Calculated properties

Crystal & Method & Remark & Electron barrier [eV] & Hole barrier [eV] \\
\hline
Yb$_3$Ge$_5$/Si(111) interface & r²SCAN with HSE06 band edges & - & 0.27 & 0.85 \\
TiIr3 on AlN(000-1) & r²SCAN with HSE06 band edges & this method failed its lab check & 2.77 & 2.84 \\